formula  symmetry  case  method  remark  result  experiment
CoNiSi2  P21  -  MACE-MPA-0 (machine-learned potential)  -  formation energy from the elements -0.54 eV/atom  -
VNbO4  Cmmm  -  PBEsol  -  atomic volume 10.8 Å³/atom  -
SrCu3AuSb2  R3m  -  LDA  -  theoretical VBM–CBM gap 0.00 eV  -
orthorhombic yttrium chromite  -  -1.5% biaxial strain in the (001) plane  WC  not the ground state  net magnetization 0.60 Bohr magnetons per atom  -
Cd6S5Te  P3m1  -1.5% biaxial strain in the (0001) plane  MACE-MPA-0 (machine-learned potential)  -  strain-induced change in total energy 3.043 meV/atom; half-trace of the in-plane stress tensor (compression negative) -1.178 GPa  -
PbCO4  P4/nbm  -  LDA  -  formation energy from the elements -1.01 eV/atom  -
Cs2HgGeCl6  Amm2  -0.75% uniaxial strain along [001]  PBEsol  -  first-shell Cl bond distance (max.) 2.647 angstrom; avg. transverse strain ε_T 0.214 %  -
Zn2Ga2S5  P-3m1  -  PBE+D3(BJ)  -  unit-cell parameter a 3.543 angstrom; cell parameter along the c axis 14.39 angstrom; mass density 4.569 g/cm3; average nearest-neighbor distance 2.435 angstrom  -
Pb3Si3C2  P3m1  -  WC  -  DOS near E_F (about ±0.2 eV) 0.382 states/eV per atom  -
TiSn3Se8  P2/m  +2.25% biaxial strain in the (100) plane, other dimensions held  PBE+D3(BJ)  -  DOS near E_F (about ±0.4 eV) 0.409 states/eV per atom; strain-induced change in total energy 9.291 meV/atom; half-trace of the in-plane stress tensor (compression negative) 2.597 GPa  -
AuAlO2  R-3m  -  PBE  -  Debye temperature (elastic) 412.1 K  -
NiPdSi2  P2_1/m  -  LDA  -  DOS near E_F (about ±0.2 eV) 0.300 states/eV per atom  -
In2NSb  P3m1  -  PBE  doubtful: it includes the strain energy of another functional's geometry  formation energy from the elements 0.21 eV/atom  -
CoAl  R-3m  no spin  PBE  -  unit-cell parameter a 2.698 angstrom; cell parameter along the c axis 11.64 angstrom; mass density 5.833 g/cm3; average nearest-neighbor distance 2.488 angstrom  CoAl (Pm-3m): density = 6.07 g/cm³ (pycnometric)
titanium orthosilicate  Cmmm  +2.4% uniaxial strain along [100], other dimensions held  HSE06  -  theoretical VBM–CBM gap 2.67 eV  -
PZT 50/50  I4/m  -  PBE  doubtful  m_e* 0.84 m_e  -